GGA-PBEsol predicts that the (110) CdMgSe$_2$ surface (Pmn2$_1$) (7.6 Å thick) has a CBM depth below vacuum of 4.49 eV. DFT-LDA predicts that the (10$\bar{1}$0) HfN surface (P6$_3$/mmc) (8.2 Å thick) has a mean density of states in a window of roughly ±0.2 eV centred on E$_F$ of 0.357 states/eV per atom. MACE-MPA-0+D3(BJ) (machine-learned potential) gives Ti2Pt2GeSi (R3m) (remark: without LO-TO splitting) a top zone-centre optical mode of 301 cm-1. DFT-LDA gives the (111) NiSi$_2$ surface (Fm$\bar{3}$m) (9.3 Å thick) a mean density of states in a window of roughly ±0.2 eV centred on E$_F$ of 0.342 states/eV per atom.